DFT results

Calculations on K₂NaAsBr₂Cl₄ (I4/mmm) with DFT-PBEsol yield a lowest Γ-point phonon frequency excluding acoustic modes (imaginary reported as negative) of -61.47 1/cm, a ⟨ε∞⟩ of 3.400, a static refractive index n(0) averaged over directions of 1.844 and a double refraction (ne − no) of 0.097.

With DFT-r2SCAN, we obtain for Nb₃MoRu₂ (Cmmm) (+0.75% (001) biaxial strain) a lowest Γ-point phonon frequency excluding acoustic modes (imaginary reported as negative) of 115.6 1/cm.

With CHGNet 0.3.0 (machine-learned potential), we obtain for NbAs (I4₁md) (+2% (110) biaxial strain) a lowest Γ-point phonon frequency excluding acoustic modes (imaginary reported as negative) of 79.17 1/cm.

Calculations on ScMoCr₄ (F-43m) with DFT-r2SCAN yield a lowest Γ-point phonon frequency excluding acoustic modes (imaginary reported as negative) of 187.7 1/cm.